Computed values

compound & case & method & remark & quadrupole coupling C_Q of ¹⁷O [MHz] \\
\hline
amorphous InGaZnO4 (a-InGaZnO4) & O atom (bonded to 1 In, 2 Ga and 1 Zn at 1.85 to 2.40 Å), quenched structure 8, no defects & r²SCAN with semicore states & such values missed their lab check; a learned potential made the glass & 3.24 \\